Calculated properties

Crystal	Space group	Case	Functional	Remark	Result
Hf<sub>7</sub>NbO<sub>16</sub>	P1, No. 1	-	r²SCAN0	the magnetic order is undecided	maximum local moment m<sub>max</sub> 0.47 Bohr magnetons; μ<sub>0M</sub> 0.04 T; FM stabilisation energy against the most favourable competing order 0.0 meV per magnetic atom
SSc<sub>3</sub>Se<sub>2</sub>	Immm, No. 71	-	r2SCAN	-	theoretical band-gap energy 0.00 eV
brownmillerite-type Al<sub>2</sub>Ca<sub>2</sub>O<sub>5</sub>(110) surface	-	-	r2SCAN	may be polar	surface formation energy 2.32 J/m2
ordered Ga<sub>0.25</sub>Al<sub>0.75</sub>N	Pm, No. 6	neutral N vacancy defect (VN), N-rich limit	r2SCAN	-	formation energy 5.21 eV
PSb<sub>3</sub>Te<sub>6</sub>	P2<sub>1</sub>/m, No. 11	-	HSE06+D3	-	theoretical band-gap energy 0.00 eV
AlCo<sub>2</sub>	P4/mmm, No. 123	-	r2SCAN	-	shear modulus 111 GPa; E-modulus 277 GPa
Hf<sub>3</sub>Si<sub>2</sub>(201) surface	P4/mbm, No. 127	-	PBEsol	-	surface formation energy 2.22 J/m2
MoTi<sub>2</sub>Zn	P4/mmm, No. 123	-	r2SCAN	-	magnetic moment per atom 0.00 Bohr magnetons per atom
GeNiTi(210) surface	Pnma, No. 62	-	RPBE	-	hydrogen adsorption energy calculated with the RPBE functional -0.72 eV; DFT-RPBE CO adsorption energy -1.624 eV; difference in adsorption energy (H minus CO) calculated with the RPBE functional 0.91 eV
Cd<sub>2</sub>Cl<sub>5</sub>Rb	Cmcm, No. 63	-	HSE06	-	theoretical smallest direct gap 4.34 eV
CaGa<sub>3</sub>Pt(112) surface	I4mm, No. 107	-	RPA, on RPBE's structures	-	CO adsorption energy (RPA) -0.71 eV
GdO<sub>2</sub>Sc	R-3m, No. 166	-	HSE06	-	theoretical band-gap energy 0.00 eV
Ag<sub>2</sub>RbS<sub>4</sub>Sb	P3<sub>2</sub>21, No. 154	-	r²SCAN+rVV10	-	lowest antisite pair formation energy 1.37 eV
Ca<sub>3</sub>Ge<sub>3</sub>Zn<sub>2</sub>	Cmcm, No. 63	-	r2SCAN	-	shear modulus 42 GPa; E-modulus 101 GPa
Bi<sub>2</sub>InSr(101) surface	P4/nmm, No. 129	-	r²SCAN+rVV10	-	surface formation energy 0.37 J/m2
Nb<sub>2</sub>O<sub>9</sub>Sr<sub>3</sub>Zn	P-3m1, No. 164	-	DD-RSH-CAM with spin-orbit coupling	-	theoretical DD-RSH-CAM minimum direct gap minus fundamental gap 0.28 eV